{"compound": "gaseous CoH(CO)3⁺", "system": "doublet, cation of: tricarbonylhydridocobalt", "method": "ωB97X-D3(BJ)", "Hirshfeld spin population per carbonyl ligand": -0.01}
{"compound": "gaseous Co(CO)2(NO)(NH3)⁺", "system": "doublet, cation of: amminedicarbonyl(nitrosyl)cobalt", "method": "ωB97X-D3(BJ)", "Hirshfeld spin population per carbonyl ligand": 0.01, "Hirshfeld spin population on the nitrosyl ligand": -0.82, "sum of Hirshfeld atomic spin populations over the NH3 ligand": 0.04}
{"compound": "gaseous RuBr2(CO)4⁺", "system": "doublet, cation of: dibromotetracarbonylruthenium", "method": "ωB97X-D3(BJ)", "Hirshfeld spin population per carbonyl ligand": 0.00}